First-principles data

Formula  Case  Functional  Remark  Net s spin on the atom (in its PAW sphere) [electrons]  Net p spin on the atom (in its PAW sphere) [electrons]  Net d spin on the atom (in its PAW sphere) [electrons]
reduced-density amorphous InGaZnO$_4$ (ρ = 5.53 g cm⁻³)  In atom (neighbours O at 2.10, 2.11, 2.11, 2.19 and 2.21 Å; nearest metal Ga at 3.12 Å; 5.01 Å from the defect) at an O vacancy (charge +1; the missing O was bonded to 3 In and 1 Ga; nearest metals In at 1.7 Å, Ga at 2.0 Å, In at 2.5 Å, In at 2.5 Å and Zn at 3.3 Å)  HSE06 on r2SCAN geometries  a learned potential made the glass; this form is never the stable one in HSE06  0.005  0.002  0.001